First-principles data

| Crystal | Space group | Case | Method | Distance between Se and its closest neighboring atom at the core, charge +1 [angstrom] | net atomic charge of Se at the dislocation core from Löwdin population analysis, charge state +1 [e] | Core-centre distance of the minimum-energy site, charge +1 [angstrom] | Excess Voronoi volume, in the undecorated dislocation core, of the lowest-energy site for defect charge +1 [%] |
|---|---|---|---|---|---|---|---|
| GaN | P63mc | Se on N's site at the threading edge (a-type) dislocation, Burgers vector 1/3⟨11-20⟩, line along [0001], glide plane (1-100), core structure: 8 ring, one defect per 10.4 Å of line | r2SCAN | 2.39 | 0.04 | 2.2 | 10.5 |